According to rev-vdW-DF2//r²SCAN+rVV10, H2 adsorbed on AlN(0001), with NH2 on three in four of the top Al atoms and NH3 on the rest, carrying the product of Ru(C6H6)(chd) → Ru(C6H6)* + chd (1.00 nm² cell) (remark: not checked against measurements; its electronic state is in doubt; the polar slab has an unscreened field; the precursor's own reaction is doubtful; the reference surface relaxed to a lower form) has a molecular adsorption energy (negative if bound) of -0.07 eV.